Calculated properties

[rev-vdW-DF2] Al(CH₃)ClI adsorbed on the (110) facet of Al₃Ti with Al as the terminating layer (remark: this method missed its lab check on binding energies; some starts fell apart, so it may be short-lived): ΔG_ads (harmonic approximation, 200 °C, 10 Pa) = -0.54 eV, ΔG_ads (harmonic approximation, 300 °C, 10 Pa) = -0.27 eV, ΔG_ads (harmonic approximation, 400 °C, 10 Pa) = 0.00 eV
[PBE0-D3(BJ)] gaseous SnH2(py), py: pyridine: molecular dipole moment = 6.31 D, highest occupied molecular orbital eigenvalue, ε_HOMO = -5.41 eV, theoretical H-L gap = 3.49 eV, zero-point energy (ZPE) = 269.5 kJ/mol, standard entropy S° at 298 K = 379 J/(mol K), harmonic frequency of the strongest IR band = 1678 cm-1
[RPBE ΔSCF on r²SCAN+rVV10 geometries] Ir(111)-(2×2) with 0.25 ML of O in fcc sites, Si atom (bonded to 2 N and 2 C) of intact adsorbed SiMe2(NMe2)2, coverage 0.98 × 10¹⁴ cm⁻² (remark: its lab check passed, but had no case like this; the hole is probably overscreened in this small cell): Si 2p3/2 core-level binding energy (CLBE, Fermi-level reference, aligned to one measured peak) = 100.97 eV
[DFT-r2SCAN] amorphous In-Ga-Zn oxide (In:Ga:Zn = 2:1:3), Zn atom (bonded to 4 O and 1 H; to 4 O without the defect; 2.12 Å from the defect) at interstitial H (charge -1; as H on metal; nearest metals Zn at 1.6 Å, Zn at 1.9 Å, Zn at 2.1 Å, Zn at 2.3 Å and Zn at 3.0 Å) (remark: not checked against measurements; a learned potential made the glass; usually not the lowest form at this charge; without the cell's charged background, about 0.2 eV higher per unit of positive charge; with the core hole its sign may differ): Zn 1s binding energy shift without final-state effects, relative to the Zn average in the defect-free film = -0.11 eV, initial-state Zn 1s core-level shift (CLS) from the same atom's binding energy in the pristine structure = -0.03 eV
[LAK] rocksalt ZrN (remark: not checked against measurements): G/A (ballistic) across (001) = 1.06 ×10¹⁵ S/m², G/A (ballistic) across (110) = 1.13 ×10¹⁵ S/m², G/A (ballistic) across (111) = 1.16 ×10¹⁵ S/m², mean ballistic G/A, averaged over all planes = 1.12 ×10¹⁵ S/m²
[RPBE on rescaled r²SCAN geometries] cubic Al (Fm3̄m, No. 225), cleavage on the (311) plane, cleaved between atomic layers spaced 1.20 Å apart (remark: not checked against measurements): relaxed work of separation W_sep in the 1×1 surface cell (both surfaces combined) = 1.797 J/m^2, rigid W_sep (both faces together, unrelaxed) = 1.842 J/m^2, rigid-block cohesive strength estimated at the separation of maximum traction in r2SCAN = 11.5 GPa
[PBE0-D3(BJ)//ωB97X-D3(BJ)] gas-phase dissociative attachment (e + Ir(SiH₃)(CO) → SiH₃ + Ir(CO)⁻) (remark: not checked against measurements): thermodynamic threshold energy at 0 K = 1.63 eV
[scalar-relativistic Hartree-Fock] free pair of neutral cobalt and indium atoms, lowest-energy state found, zero impact parameter, as a function of c.m. collision energy (remark: not checked against measurements): distance of closest approach at 3 eV = 2.048 angstrom, distance of closest approach at 10 eV = 1.704 angstrom, distance of closest approach at 30 eV = 1.407 angstrom, distance of closest approach at 100 eV = 1.109 angstrom, distance of closest approach at 300 eV = 0.851 angstrom, distance of closest approach at 1000 eV = 0.614 angstrom
[r²SCAN with semicore states] amorphous InGaZnO_x (In/Ga/Zn molar ratio 1/1/2), Zn atom (bonded to 4 O at 1.95 to 2.05 Å) (the higher in coupling of 2 such), defect-free, melt-quenched sample 1 (remark: such values missed their lab check; a learned potential made the glass): ⁶⁷Zn quadrupole coupling C_Q (eQV_zz/h) = 16.2 MHz
[r²SCAN+rVV10] vacancy-compensated Sr-doped Pca2₁ HfO₂, Sr on 3.12% of cation sites and vacancies on 1.56% of O sites, on a (001) polar-phase template at 0% epitaxial strain, in its own energetically favored orientation, one Hf₃₁SrO₆₃ quasirandom configuration: ECN of Sr = 6.3, mean bond distance of Sr to its bonded neighbours = 2.434 angstrom, ECN of Hf = 6.7, mean bond distance of Hf to its bonded neighbours = 2.128 angstrom, ECN of O = 3.4, mean bond distance of O to its bonded neighbours = 2.129 angstrom
[DFT-HSE06] oxygen vacancy with incorporated nitrogen near the interface between amorphous Al₂O₃ and the amorphous In₃GaZn₂O₈ beneath it, a-Al₂O₃ side of interface 1, d = 0.4 Å (remark: one site in one model): net spin moment, q = +1 = 0.00 Bohr magnetons, nearest-neighbor distance of the N atom, to O, charge state +1 = 1.561 angstrom, net atomic charge on the N atom from IAO population analysis, charge state +1 = -0.68 e
[ωB97M-V//ωB97X-D3(BJ)] gas-phase dissociation InMe(dmae)⁺ → In(dmae)⁺ + CH3, dmae: 2-dimethylaminoethoxo (remark: not checked against measurements): 0 K dissociation energy = 2.95 eV
[r²SCAN ΔSCF on r²SCAN+rVV10 geometries] bare C54-TiSi2(001), C atom (bonded to O and Co, and to 2 Si and Ti of the surface) of intact adsorbed CoCp(CO)2, coverage 0.64 per nm² (remark: its lab check passed, but had no case like this; the thin slab distorts; the surface is metastable, as it has a lower form; at best metastable, as a reacted form is lower; a bond of the surface opens): C 1s core-level binding energy (CLBE, Fermi-level reference, aligned to one measured peak) = 284.20 eV
[rev-vdW-DF2 on r²SCAN+rVV10 geometries] one N2 molecule on free-standing graphene with a divacancy whose 4 rim atoms are replaced by O (remark: r2SCAN+rVV10 missed its lab check on the few such cases measured; partly strain, at r2SCAN+rVV10's lattice constant): permeation transition-state energy relative to the gas phase = 4.49 eV, penetration barrier relative to the physisorption minimum = 4.63 eV
[DFT-r2SCAN] kingstonite (Rh₃S₄), r²SCAN geometry, c < a < b setting: average Fermi velocity = 2.65 ×10⁵ m/s
[LC-ωPBE-D3(BJ)/SMD//B3LYP-D4] the aqueous cleavage of the In-O bond of In(OH)2(H2O)-OSn(OH)3 (a cluster model of an oxide of In, Ga, Zn or Sn, such as IGZO or ITO) by HF, 3 further explicit waters, etchant at 1 mol/L, a path on which the metal first binds the new group (remark: this method missed its lab check; the metal has fewer neighbors than in many solids, so may react far more easily than its film; the metal may hold too few waters; ωB97M-V's barriers on metals are below measured ones; forms with a further bridge, which can be much lower, were left out): Gibbs free energy barrier at 25 °C (largest rise from the reactants or any preceding minimum) = 49.7 kJ/mol, base-10 logarithm of the per-bond Eyring rate in s⁻¹ at 25 °C and an etchant concentration of 1 mol L⁻¹ = 4.1